We ran hybrid DFT (HSE06) on near-interface Sn_Ga plus F in an a-HfO₂/a-InGaZnO₄ stack (in the amorphous InGaZnO₄, 2.9 Å away from interface 1) (remark: one site in one model; its depth differs with its charge; not checked against measurements) and found that its F binding energy relative to interstitial F 5.0 Å into a-InGaZnO₄, positive if bound, E_F at the VBM of a-InGaZnO₄ is 0.62 eV, its E_b(F) referenced to F interstitial 5.0 Å inside a-InGaZnO₄, bound > 0, E_F = midgap of a-InGaZnO₄ is 0.62 eV and its E_bind (> 0 if bound) relative to interstitial F 5.0 Å into amorphous InGaZnO₄, E_F at CBM (a-InGaZnO₄) is 0.62 eV.